Relaxed structures from a DFT study of Ta on W's site in free-standing monolayer WS2 (2H) under 2% biaxial compression

They can include metastable forms and reference structures, such as a clean host or a free molecule. Learned potentials proposed many of the starting structures, and made any amorphous part.

A slab (S72TaW35, charge -2, net moment 1 μB), relaxed in r2SCAN+rVV10:
108
Lattice="18.6395 0 0 -9.3197 16.1423 0 0 0 19" pbc="T T F"
S 0.002 1.826 7.9
S 3.11 1.795 7.916
S 6.214 1.793 7.914
S 9.326 1.79 7.911
S 12.423 1.792 7.915
S 15.531 1.799 7.916
S -1.558 4.491 7.912
S 1.558 4.496 7.91
S 4.66 4.484 7.913
S 7.764 4.483 7.923
S 10.877 4.483 7.917
S 13.984 4.484 7.907
S -3.109 7.176 7.913
S 0.005 7.176 7.91
S 3.104 7.177 7.913
S 6.213 7.182 7.912
S 9.32 7.177 7.918
S 12.427 7.174 7.914
S -4.659 9.861 7.914
S -1.554 9.864 7.922
S 1.557 9.864 7.916
S 4.662 9.863 7.906
S 7.762 9.862 7.915
S 10.875 9.867 7.91
S -6.209 12.547 7.913
S 6.205 12.549 7.915
S -3.102 12.558 7.91
S 0.002 12.557 7.916
S 3.105 12.553 7.913
S 9.324 12.551 7.916
S -7.736 15.228 7.901
S -4.646 15.241 7.908
S -1.552 15.241 7.912
S 1.554 15.247 7.908
S 4.651 15.242 7.916
S 7.736 15.228 7.906
Ta 0.003 0 9.501
W 15.513 0.005 9.502
W -1.558 2.704 9.5
W 1.561 2.709 9.5
W 4.662 2.691 9.5
W 7.771 2.679 9.5
W 10.874 2.689 9.501
W 13.98 2.697 9.501
W -3.111 5.386 9.5
W 0.002 5.387 9.5
W 3.109 5.384 9.5
W 6.204 5.39 9.501
W 9.324 5.384 9.501
W 12.437 5.374 9.5
W -4.66 8.071 9.5
W -1.55 8.062 9.5
W 1.554 8.072 9.501
W 4.66 8.078 9.501
W 7.766 8.072 9.501
W 10.872 8.08 9.501
W -6.209 10.755 9.501
W -3.113 10.768 9.5
W 0.006 10.765 9.5
W 3.116 10.754 9.501
W 6.203 10.757 9.502
W 9.323 10.758 9.502
W -7.756 13.439 9.501
W 4.654 13.448 9.502
W 7.761 13.432 9.502
W -4.652 13.45 9.501
W -1.551 13.451 9.5
W 1.551 13.46 9.501
W -6.191 16.137 9.5
W -3.103 16.14 9.5
W 0.005 16.14 9.5
W 3.1 16.136 9.502
S 0.002 1.826 11.1
S 3.11 1.795 11.083
S 6.213 1.793 11.086
S 9.325 1.79 11.09
S 12.423 1.793 11.087
S 15.532 1.801 11.087
S -1.558 4.491 11.089
S 1.558 4.495 11.09
S 4.659 4.483 11.087
S 7.764 4.482 11.078
S 10.877 4.483 11.083
S 13.984 4.485 11.094
S -3.109 7.176 11.087
S 0.004 7.175 11.09
S 3.104 7.177 11.088
S 6.213 7.181 11.091
S 9.321 7.177 11.084
S 12.427 7.174 11.086
S -4.659 9.861 11.087
S -1.554 9.864 11.078
S 1.556 9.864 11.085
S 4.661 9.862 11.097
S 7.762 9.862 11.089
S 10.876 9.867 11.092
S -6.208 12.547 11.089
S 6.206 12.548 11.089
S -3.102 12.558 11.091
S 0.001 12.557 11.085
S 3.104 12.553 11.09
S 9.324 12.551 11.088
S -7.735 15.229 11.1
S -4.647 15.243 11.092
S -1.553 15.241 11.088
S 1.552 15.247 11.094
S 4.65 15.242 11.089
S 7.739 15.228 11.099

A slab (S72TaW35, charge +1), relaxed in HSE06:
108
Lattice="18.5744 0 0 -9.2872 16.0859 0 0 0 19" pbc="T T F"
S 0.008 1.824 7.911
S 3.091 1.782 7.932
S 6.195 1.792 7.92
S 9.291 1.787 7.918
S 12.376 1.786 7.917
S 15.47 1.796 7.917
S -1.554 4.477 7.92
S 1.552 4.494 7.908
S 4.65 4.47 7.918
S 7.739 4.467 7.92
S 10.834 4.472 7.918
S 13.931 4.471 7.92
S 9.291 7.148 7.918
S 12.382 7.148 7.918
S -3.096 7.157 7.916
S 0.002 7.155 7.919
S 3.096 7.153 7.92
S 6.192 7.153 7.918
S -4.637 9.827 7.916
S -1.547 9.83 7.918
S 1.548 9.835 7.917
S 4.644 9.829 7.918
S 7.736 9.824 7.916
S 10.836 9.829 7.921
S -6.185 12.5 7.918
S -3.091 12.511 7.92
S 0.005 12.51 7.917
S 3.091 12.508 7.915
S 6.187 12.506 7.922
S 9.292 12.501 7.92
S -7.705 15.181 7.911
S -4.619 15.183 7.907
S -1.544 15.19 7.92
S 1.546 15.193 7.918
S 4.639 15.191 7.923
S 7.705 15.171 7.893
W 6.195 0.002 9.5
W 9.288 0 9.5
W 12.377 0 9.5
W 15.474 0.013 9.5
W 1.55 2.732 9.5
W 4.643 2.683 9.5
W 7.746 2.678 9.5
W 10.835 2.686 9.5
W 13.922 2.68 9.5
W 17.015 2.688 9.5
W -3.097 5.377 9.5
W 0.003 5.367 9.5
W 3.101 5.362 9.5
W 6.193 5.368 9.5
W 9.286 5.362 9.5
W 12.383 5.362 9.5
W -4.644 8.043 9.5
W -1.547 8.044 9.5
W 4.643 8.044 9.5
W 7.743 8.04 9.5
W 10.837 8.043 9.5
W 1.548 8.052 9.5
W -6.179 10.716 9.5
W -3.093 10.723 9.5
W -0.001 10.724 9.5
W 3.096 10.723 9.5
W 6.19 10.719 9.5
W 9.28 10.717 9.5
W -4.641 13.406 9.5
W -1.539 13.401 9.5
W 1.549 13.406 9.5
W 4.632 13.397 9.5
W 7.744 13.394 9.5
W 10.841 13.388 9.5
W -6.144 16.062 9.5
Ta 9.262 16.071 9.5
S 0.008 1.824 11.089
S 3.09 1.782 11.068
S 6.194 1.792 11.08
S 9.291 1.787 11.083
S 12.376 1.787 11.083
S 15.471 1.796 11.082
S -1.554 4.477 11.079
S 1.552 4.494 11.092
S 4.65 4.47 11.081
S 7.739 4.468 11.08
S 10.834 4.472 11.082
S 13.931 4.471 11.079
S 9.291 7.148 11.082
S 12.382 7.148 11.081
S -3.096 7.157 11.084
S 0.002 7.154 11.081
S 3.096 7.152 11.08
S 6.192 7.153 11.082
S -4.637 9.827 11.084
S -1.548 9.83 11.082
S 1.548 9.835 11.083
S 4.644 9.829 11.082
S 7.736 9.824 11.084
S 10.836 9.829 11.079
S -6.185 12.5 11.082
S -3.091 12.511 11.08
S 0.005 12.51 11.083
S 3.091 12.508 11.085
S 6.187 12.506 11.079
S 9.292 12.502 11.08
S -7.705 15.181 11.089
S -4.619 15.183 11.093
S -1.544 15.19 11.08
S 1.546 15.193 11.083
S 4.639 15.192 11.077
S 7.705 15.171 11.107

A slab (S72TaW35, net moment 1 μB), relaxed in rev-vdW-DF2:
108
Lattice="18.6587 0 0 -9.3293 16.1589 0 0 0 19" pbc="T T F"
S -0.002 1.827 7.888
S 3.113 1.799 7.903
S 6.224 1.795 7.9
S 9.328 1.794 7.901
S 12.437 1.797 7.901
S 15.551 1.795 7.908
S -1.558 4.503 7.896
S 1.559 4.497 7.9
S 4.665 4.489 7.903
S 7.775 4.49 7.901
S 10.885 4.488 7.902
S 13.992 4.489 7.902
S -3.109 7.184 7.901
S 0 7.184 7.901
S 3.11 7.186 7.9
S 6.221 7.181 7.901
S 9.329 7.18 7.901
S 12.439 7.183 7.901
S -4.662 9.873 7.9
S -1.554 9.877 7.9
S 1.555 9.875 7.9
S 4.661 9.872 7.9
S 7.774 9.874 7.903
S 10.887 9.872 7.901
S -6.214 12.562 7.903
S -3.105 12.565 7.899
S -0.001 12.566 7.9
S 3.107 12.567 7.901
S 6.215 12.561 7.901
S 9.328 12.563 7.903
S -7.744 15.244 7.883
S 7.746 15.248 7.888
S -4.656 15.259 7.902
S -1.552 15.26 7.901
S 1.553 15.259 7.901
S 4.651 15.256 7.896
W 3.121 0 9.5
W 6.225 -0.001 9.5
W 12.436 0 9.5
W -1.558 2.72 9.5
W 1.563 2.706 9.5
W 4.67 2.691 9.5
W 7.776 2.694 9.5
W 10.882 2.692 9.5
W 13.993 2.693 9.5
W -3.111 5.39 9.5
W -0.001 5.389 9.5
W 3.11 5.395 9.5
W 6.22 5.387 9.5
W 9.33 5.385 9.5
W 12.439 5.389 9.5
W -4.663 8.079 9.5
W -1.554 8.084 9.5
W 1.555 8.081 9.5
W 4.665 8.079 9.5
W 7.774 8.079 9.5
W 10.883 8.078 9.5
W -6.215 10.768 9.5
W -3.108 10.772 9.5
W 0.001 10.772 9.5
W 3.109 10.772 9.5
W 6.212 10.767 9.5
W 9.333 10.769 9.5
W -4.655 13.461 9.5
W -1.553 13.465 9.5
W 1.551 13.463 9.5
W 4.66 13.464 9.5
W 7.77 13.453 9.5
W 10.888 13.456 9.5
W 6.196 16.148 9.5
Ta -9.323 16.156 9.5
W 0.001 16.157 9.5
S -0.002 1.827 11.112
S 3.112 1.799 11.096
S 6.224 1.795 11.1
S 9.328 1.794 11.099
S 12.437 1.797 11.099
S 15.551 1.795 11.091
S -1.558 4.503 11.104
S 1.559 4.497 11.1
S 4.665 4.489 11.097
S 7.775 4.49 11.099
S 10.885 4.488 11.098
S 13.992 4.489 11.098
S -3.108 7.184 11.099
S 0 7.184 11.098
S 3.11 7.186 11.1
S 6.22 7.181 11.099
S 9.329 7.18 11.099
S 12.439 7.183 11.099
S -4.662 9.873 11.099
S -1.554 9.877 11.1
S 1.555 9.875 11.099
S 4.661 9.872 11.1
S 7.774 9.874 11.097
S 10.887 9.872 11.099
S -6.214 12.562 11.098
S -3.105 12.565 11.101
S -0.001 12.566 11.1
S 3.107 12.567 11.099
S 6.215 12.561 11.099
S 9.328 12.563 11.097
S -7.744 15.244 11.117
S 7.746 15.248 11.112
S -4.656 15.259 11.098
S -1.552 15.26 11.099
S 1.553 15.259 11.099
S 4.651 15.256 11.104

A slab (S72TaW35, charge -1), relaxed in rev-vdW-DF2:
108
Lattice="18.6587 0 0 -9.3293 16.1589 0 0 0 19" pbc="T T F"
S 0 1.827 7.885
S 3.112 1.796 7.904
S 6.221 1.795 7.901
S 9.33 1.795 7.901
S 12.438 1.795 7.902
S 15.548 1.796 7.905
S -1.558 4.497 7.9
S 1.557 4.497 7.9
S 4.665 4.49 7.901
S 7.774 4.489 7.901
S 10.884 4.489 7.901
S 13.994 4.49 7.902
S -3.11 7.185 7.9
S 0 7.185 7.9
S 3.109 7.185 7.9
S 6.219 7.182 7.901
S 9.329 7.182 7.901
S 12.439 7.182 7.901
S -4.662 9.874 7.9
S -1.554 9.875 7.9
S 1.554 9.876 7.9
S 4.662 9.874 7.901
S 7.773 9.874 7.902
S 10.885 9.874 7.902
S -6.213 12.562 7.9
S -3.107 12.566 7.9
S 0.001 12.567 7.9
S 3.108 12.567 7.901
S 6.214 12.562 7.901
S 9.329 12.566 7.905
S -7.746 15.245 7.885
S 7.748 15.246 7.887
S -4.655 15.258 7.9
S -1.552 15.259 7.9
S 1.553 15.259 7.901
S 4.657 15.259 7.901
Ta 0.001 0 9.5
W 15.536 -0.002 9.501
W -1.56 2.706 9.5
W 1.561 2.705 9.499
W 4.667 2.694 9.498
W 7.775 2.693 9.499
W 10.884 2.693 9.499
W 13.993 2.694 9.5
W -3.11 5.393 9.499
W 0 5.392 9.499
W 3.11 5.392 9.499
W 6.219 5.387 9.498
W 9.329 5.386 9.499
W 12.439 5.387 9.499
W -4.663 8.08 9.499
W -1.554 8.082 9.499
W 1.554 8.082 9.499
W 4.663 8.08 9.499
W 7.774 8.079 9.499
W 10.884 8.079 9.499
W -6.215 10.769 9.499
W -3.107 10.771 9.499
W 0 10.772 9.499
W 3.108 10.772 9.5
W 6.214 10.769 9.5
W 9.329 10.771 9.5
W -7.766 13.455 9.5
W -4.659 13.462 9.499
W -1.552 13.464 9.499
W 1.553 13.464 9.5
W 4.66 13.463 9.501
W 7.767 13.455 9.501
W -6.205 16.157 9.499
W -3.103 16.156 9.499
W 0 16.157 9.499
W 3.105 16.156 9.5
S 0.001 1.827 11.114
S 3.112 1.796 11.094
S 6.221 1.795 11.096
S 9.329 1.795 11.097
S 12.438 1.796 11.098
S 15.548 1.797 11.095
S -1.557 4.497 11.098
S 1.557 4.497 11.098
S 4.665 4.49 11.096
S 7.774 4.489 11.096
S 10.884 4.489 11.097
S 13.994 4.491 11.097
S -3.11 7.185 11.098
S 0 7.185 11.098
S 3.109 7.184 11.098
S 6.219 7.182 11.097
S 9.329 7.182 11.097
S 12.44 7.182 11.097
S -4.662 9.873 11.098
S -1.554 9.875 11.098
S 1.554 9.875 11.098
S 4.662 9.873 11.099
S 7.773 9.874 11.097
S 10.885 9.874 11.097
S -6.213 12.561 11.098
S -3.106 12.566 11.098
S 0 12.566 11.098
S 3.107 12.566 11.099
S 6.214 12.562 11.1
S 9.33 12.566 11.096
S -7.745 15.245 11.114
S 7.749 15.246 11.115
S -4.655 15.259 11.098
S -1.552 15.259 11.098
S 1.553 15.259 11.099
S 4.657 15.259 11.1
